ZnN2F2 (C2/m), at 1 GPa by HSE06+D3(BJ) (remark: doubtful) → lowest q = 0 optical phonon frequency ν_opt (minus sign if imaginary) 62.20 cm^-1